Crystal & Space group & Case & Method & Result \\
\hline
BaCoO$_{3}$ & Cmcm, No. 63 & (100) surface plane, 11.4 Å film & vdW-DF-C09 & DOS within ~0.2 eV of E$_{F}$ 0.843 states/eV per atom; spin polarization P close to the Fermi level -47.65 %; max. atomic spin moment m$_{s}$ 1.393 μ_B \\
V$_{8}$Mo$_{4}$Cr & C2/m, No. 12 & (110) surface plane, 7.6 Å film & HSE03 & DOS within ~0.2 eV of E$_{F}$ 0.855 states/eV per atom \\